Crystal  Functional  Remark  Result
LaN(100) on Ba3SiO5(001)  r2SCAN+rVV10  -  work per unit area to separate the interface into two free surfaces 0.690 J m⁻²; smallest cross-interface atomic separation 2.33 Å; interface dipole barrier 1.64 eV
CaO(100) on CaO2(001)  r2SCAN+rVV10  -  work per unit area to separate the interface into two free surfaces 0.989 J m⁻²; smallest cross-interface atomic separation 2.31 Å; interface dipole barrier -0.953 eV
Na2S(111)/KHoS2(0001) heterojunction  r2SCAN+rVV10 with HSE06 band edges  4f levels left out  valence-band edge of Na2S above that of KHoS2 0.0709 eV; conduction-band edge of Na2S above that of KHoS2 0.477 eV
Fm-3m NdTe(100) on Fm-3m SrSe(100), fit 2  r2SCAN+rVV10  -  smallest cross-interface atomic separation 3.33 Å; interface dipole barrier 0.642 eV